Simulation summary

LAK on r2SCAN geometries gives an O atom (bonded to 1 In and 2 Ga; 3.60 Å from the defect) at interstitial H (charge -1; as a hydroxyl; nearest metals Ga at 2.4 Å, Zn at 2.5 Å, Zn at 2.5 Å, Zn at 2.9 Å and Ga at 3.1 Å) in a-InGaZnO4 at a low density of 5.53 g/cm³ (remark: such values missed their lab check; a learned potential made the glass; it may ionize in a larger cell; metals trap two of the electrons, and in HSE06 such forms are almost never as stable as charge +1; includes a lasting rearrangement of the glass) a quadrupole coupling C_Q of ¹⁷O of 4.74 MHz.